Calculated properties

## CuNiSb2 (11-20) in P-3m1, 4.0 Å film
DFT (PBEsol) results
work function φ: 4.3 eV

## GaSc2PO7 in Cm
DFT (LDA) results
remark: doubtful: the cell and its end members may not have kept one structure
mixing energy relative to Ga3PO7 and Sc3PO7 in the R3m structure: -23.98 meV per atom

## ZnSiN2 in R-3m, (11-20) surface, 4.2 Å film
DFT (LDA) results
remark: doubtful: it includes the strain energy of another functional's geometry
surface energy per unit area: 3.2 J/m²

## B2 WTa (110), 6.9 Å film
DFT (LDA) results
DOS within ~0.2 eV of EF: 0.938 states/eV per atom

## C16 Zr2Ni in I4/mcm
DFT (PBE) results
a: 6.507 Å
lattice constant c: 5.239 Å
observed: a = 6.49, c = 5.27 Å (CuAl2 type)

## WGe2 in I4/mmm, tantalum-for-tungsten substitution, 20% Ta
DFT (PBE) results
a: 3.355 Å
lattice constant c: 8.327 Å
average distance from the dopant site to its 10 nearest neighbors: 2.759 Å
volumetric strain based on volume per atom: 1.271 %

## ZrHfO4 in Pc, neutral oxygen vacancy (site 2 of 4), 24-atom cell
HSE06@PBE results
calculated largest energy gap near the Fermi level: 3.179 eV
calculated E_gap (HOMO-LUMO): 2.163 eV

## RuTe2, (010)-oriented slab, about 13 Å thick, with S for the outermost Te
DFT (PBE) results
ionization energy: 4.8 eV

## Mo3Se5S in Cm
DFT (LDA) results
remark: doubtful: it includes the strain energy of another functional's geometry
mixing energy relative to MoSe2 and MoS2 in the R3m structure: -0.160 meV per atom

## Li2CSe3 in P63/mcm, neutral Se vacancy, 36-atom cell
DFT (PBE) results
DOS within ~0.4 eV of EF: 0.149 states/eV per atom

## Si3GeSn2 (100) in I-4m2, 4.1 Å film, hydrogen-capped
DFT (PBEsol) results
surface energy referenced to the bulk and molecular H2: 0.261 J/m²

## NbZr2N3 (010) in Immm, 9.1 Å film
DFT (PBE) results
average nearest-neighbor distance: 2.204 Å
height difference between the highest and lowest nuclei in the film: 7.003 Å
shortest interatomic distance: 2.122 Å